Compound; measured; Theory; Remark; Top optical phonon [cm-1]
cuprite Cu2O; highest zone-centre phonon = 79 meV (Γ4- (Γ15-) mode); MACE-MPA-0 (machine-learned potential); without LO-TO splitting; 596